DFT results

When Mn replacing Hf (Mn_Hf) in monoclinic HfO2 [P2_1/c, no. 14] (charge -2, spin 5/2, about C1 symmetry, nucleus: O with 3 Hf at 2.08 to 2.20 Å and 1 Mn at 2.34 Å, 2.34 Å from the atom with the most spin) is calculated with hybrid DFT (HSE06), the local p-channel spin population (PAW-sphere projection) is 0.018 electrons.
When As replacing Si next to F replacing O (As_Si–F_O) in alpha-quartz SiO2 (charge -1, spin 1/2, about C1 symmetry, nucleus: O with 1 Si at 1.58 Å and 1 As at 1.90 Å, part of the defect, 1.9 Å from the atom with the most spin) is calculated with hybrid DFT (HSE06) (remark: this charge is never the stable one), the local p-channel spin population (PAW-sphere projection) is 0.050 electrons.
When N on O's site in θ-Al2O3 [C2/m] (charge 0, spin 1/2, on the O site with 3 Al at a mean 1.79 Å, about Cs symmetry, nucleus: N with 3 Al at 1.82 to 1.91 Å, part of the defect and with the most spin) is calculated with hybrid DFT (HSE06), the local p-channel spin population (PAW-sphere projection) is 0.545 electrons.
When a vacancy of Zn next to interstitial H in InGaZnO4 [P2/m] (Ga and Zn ordered in rows, charge 0, spin 1/2, about C1 symmetry, nucleus: O with 1 Ga at 1.89 Å and 1 Zn at 2.00 Å, with the most spin) is calculated with hybrid DFT (HSE06) (remark: this charge is never the stable one), the local p-channel spin population (PAW-sphere projection) is 0.696 electrons.
When C replacing N next to C replacing N (C_N–C_N) in beta-Si3N4 (charge -1, spin 1/2, on the N site with 3 Si at a mean 1.73 Å and the N site with 3 Si at a mean 1.73 Å, about C3h symmetry, nucleus: N with 3 Si at 1.74 Å, 3.0 Å from the atom with the most spin, mean of 2 alike) is calculated with hybrid DFT (HSE06) (remark: this charge is never the stable one), the local p-channel spin population (PAW-sphere projection) is 0.016 electrons.
We ran hybrid DFT (HSE06) on Fe replacing Ti (Fe_Ti) in rutile TiO2 [P4_2/mnm, no. 136] (charge +2, spin 2, about Cs symmetry, nucleus: O with 1 Fe at 1.85 Å and 2 Ti at 1.97 to 1.99 Å, 1.85 Å from the atom with the most spin) and found that its local p-channel spin population (PAW-sphere projection) is -0.037 electrons.
When P on Si's site next to interstitial H in Si2N2O [Cmc21] (charge +1, spin 1/2, about C1 symmetry, nucleus: O with 1 P at 1.55 Å and 1 Si at 1.68 Å, 2.4 Å from the atom with the most spin) is calculated with hybrid DFT (HSE06) (remark: this charge is never the stable one), the local p-channel spin population (PAW-sphere projection) is 0.016 electrons.